Simulation summary

Formula & Space group & Method & Calculated ΔE$_g$ (smallest vertical gap minus band gap, GLLB-SC) [eV] \\
\hline
Sr$_2$P$_2$Se$_6$ & P2$_1$/c, No. 14 & GLLB-SC & 0.00 \\
Mg$_3$TeO$_6$ & R$\bar{3}$, No. 148 & GLLB-SC & 0.19 \\
Sr$_3$OTe$_2$ & C2/c, No. 15 & GLLB-SC & 0.00 \\
Ba$_3$Si$_4$P$_6$ & P2$_1$/m, No. 11 & GLLB-SC & 0.00 \\
sanmartinite (ZnWO$_4$) & - & GLLB-SC & 0.08 \\
wolframite InTaO$_4$ & P2/c, No. 13 & GLLB-SC & 0.12 \\
Li2SiS3 & Cmc21 & GLLB-SC & 0.20 \\
CsBSe3 & P21/c & GLLB-SC & 0.09 \\
LiBS$_2$ & I$\bar{4}$2d, No. 122 & GLLB-SC & 0.00 \\
BaY2NiO5 & Immm & GLLB-SC & 0.03 \\